Within B2GP-PLYP-D3(BJ)//ωB97X-D3(BJ), the gas-phase dissociative ionization e⁻ + IrCp(C2Me2)(CO) → IrCp(C2Me2) + CO⁺ + 2 e⁻ (C2Me2: 2-butyne) (remark: not checked against measurements) is found to have a thermochemical threshold Eth(0 K) of 15.29 eV. Within HSE06 on r2SCAN+rVV10 geometries, tetragonal (P42/nmc) Hf0.5Zr0.5O2 with Ba on 3.12% of the cation sites and compensating vacancies on 1.56% of the O sites (clamped to the polar phase's (111) plane at -2% biaxial strain, in its own lowest orientation, one quasi-random Zr16Hf15BaO63 cell) (remark: not checked against measurements; the tetragonal cell is distorted, and is tetragonal only on average) is found to have a calculated bandgap (counting any defect levels) of 5.63 eV.